DFT results

Crystal & Symmetry & Case & Theory & Mean interatomic distance between germanium and its 8 nearest neighbouring atoms [angstrom] & Mean interatomic distance between silicon and its 8 nearest neighbouring atoms [angstrom] \\
\hline
PtTiSiGe & Pm, monoclinic & 1:1 superlattice & PBEsol & 2.617 & 2.610 \\